1. RhSi [Pnma], added Cl atom, having taken the site of one Si, which it pushed off: RPBE (remark: not checked against measurements; may not be converged with the cell's size; may depend on the cell's size) defect formation energy relative to the lowest-energy Cl site at the Rh-rich limit where a native defect becomes spontaneous 4.02 eV, defect formation energy relative to the lowest-energy Cl site at the Si-rich limit where a native defect becomes spontaneous 2.87 eV, E_f − E_f,min for Cl sites at mid-range chemical potentials 2.61 eV